Computed values

TASK run on an O vacancy near the interface of amorphous Al2O3 on amorphous SiO2, 4.5 Å into the amorphous SiO2 from interface 2, at a site bonded to 2 Si (remark: one site in one model; a metastable level in HSE06; the same calculation in HSE06 missed its lab check) finished: thermodynamic transition level ε(+1/0) relative to the valence band maximum of amorphous Al2O3 = 2.50 eV